DFT (LDA) run on Zr2Al(101) (I4/mcm), slab thickness = 8.5 Å finished: density of states N(E) averaged over approximately E_F ± 0.2 eV = 1.191 states/eV per atom
DFT-PBEsol run on ZrO2 (P42/nmc), In substituting for Zr, 1 in 8 (remark: doubtful: it includes the strain energy of another functional's geometry) finished: substitution energy = 7.98 eV